BaSiSe₃ in Pnma, no. 62, Ag at the Ba position (Ag_{Ba}); the study of a defect (r2SCAN, against HSE06's band edges); ΔHf of the defect at EF = E_VBM + Eg/2 in its most favorable growth limit 0.23 eV
Ba₂SiS₄ (barium thiosilicate) in Pnma, no. 62, K at the Ba position (K_{Ba}); the study of a defect (r2SCAN+rVV10, against HSE06's band edges, with one trapped carrier's self-interaction removed); ΔHf of the defect at EF = E_VBM + Eg/2 in its most favorable growth limit -0.81 eV